{"formula": "HfO2", "sg": "Pca21", "observed": "HfO2 (phase not stated): refractive index = 1.95 (infrared)", "xc": "r2SCAN, of the electrons alone, at long wavelengths", "birefringence magnitude": 0.052, "refr. index": 2.168}
{"formula": "MgTiAu2(110) surface", "sg": "Fm-3m", "xc": "r²SCAN", "remark": "on (110), C next to Ti, H to Mg and Ti", "r2SCAN energy of CH4 fragments coadsorbed on neighboring sites [eV]": -0.05}
{"formula": "MoBe4Cd3Sn8P16", "sg": "I-4", "xc": "r2SCANh", "E_f [eV per atom]": -0.17}
{"formula": "LiNbO3-type MgSnO3(11-20) surface", "case": "against: InP", "xc": "r²SCAN", "semilocal ionization energy [eV]": 8.29, "E_vac − E_CBM (semilocal DFT) [eV]": 5.10}